CuScGeS4 (I-4, #82); PBEsol; lowest optical-branch frequency at the BZ center (negative for an imaginary mode) 70.86 cm^-1; average electronic part of the relative permittivity 7.599; orientationally averaged refractive index in the long-wavelength limit 2.757